DFT results

Q: What does r2SCAN+rVV10 give for TlTaK2Po4 (I-42m, #121)?
A: The formation enthalpy is -0.51 eV per atom.

Q: What does DFT (PBE) give for tetragonal BiLaOS2?
A: The formation enthalpy is -1.76 eV per atom.

Task: estimate the DFT-LDA result for Pt6LaB4 (P6/mmm, #191).
Answer: formation enthalpy -0.41 eV per atom

Task: estimate the DFT (r2SCAN) result for Co2B2O5 (cobalt pyroborate) (C2, #5).
Answer: formation enthalpy -1.83 eV per atom

Q: What does HSEsol give for Ag3CsS2 (P-3m1, #164)?
A: The formation enthalpy is -0.50 eV per atom.

Task: estimate the DFT (r2SCAN) result for Lu2CaO4 (R-3m, #166).
Answer: formation enthalpy -3.61 eV per atom

Task: estimate the r2SCAN+U result for Li2NiPtO4 (Imma).
Answer: formation enthalpy -1.46 eV per atom

Task: estimate the r2SCAN+rVV10 result for hexagonal gallium telluride.
Answer: formation enthalpy -0.41 eV per atom
Experimentally, GaTe (C2/m) has a formation enthalpy of -78.8 kJ/mol (298 K, calorimetry).

Task: estimate the DFT (PBE) result for BiLaTe3 (R3m, #160).
Answer: formation enthalpy -0.85 eV per atom

Q: What does DFT (r2SCAN) give for Y2BaH6 (I4/mmm, #139)?
A: The formation enthalpy is -0.67 eV per atom.

Q: What does DFT (r2SCAN) give for CaCsAs (P4/nmm, #129)?
A: The formation enthalpy is -1.06 eV per atom.

Task: estimate the DFT (PBE) result for VOBr (R-3).
Answer: formation enthalpy -1.43 eV per atom